First-principles data

compound	space group	system	theory	remark	formation enthalpy [eV]
HfZr2Nb3N6	Pm	neutral H interstitial (H_i), vs. pure elements, 24 atoms/cell	DFT-PBEsol	-	0.49
K2TaNbO6	Pm	neutral O vacancy (V_O) (site 5 of 5), vs. pure elements, 30 atoms/cell	SevenNet-0+D3(BJ) (machine-learned potential)	-	4.92
In4Te3	R-3m	neutral In vacancy (next to 3 In and 3 Te), 28-atom cell, In-rich	r²SCAN+D4	doubtful: it includes the strain energy of another functional's geometry	0.60
AlGaP2	P4/mmm	neutral P interstitial, 32-atom cell, from the pure elements	DFT-PBE	doubtful: it includes the strain energy of another functional's geometry	1.67